Computed values

As measured, unstrained CdSe (P63mc) has a hole mass of 0.6 m_e (density-of-states). GLLB-SC predicts that zinc blende CdSe (space group #216) (+1% biaxial strain in the (001) plane, other dimensions held) has a hole mass (harmonic mean over directions) of 0.235 m_e.
GGA-PBE gives HfSiC2 (space group #156) a hole mass (harmonic mean over directions) of 0.975 m_e.